At the PBE level, the tetragonal CaBe2Ge2 (100) surface (P4/nmm) (film 8.1 angstroms in thickness) shows a surface energy per unit area of 0.9 J/m2.
According to LDA, the rhombohedral CSi7 (11-20) surface (R3m) (film 5.5 angstroms in thickness) (remark: doubtful: it includes the strain energy of another functional's geometry) has a surface energy per unit area of 1.2 J/m2.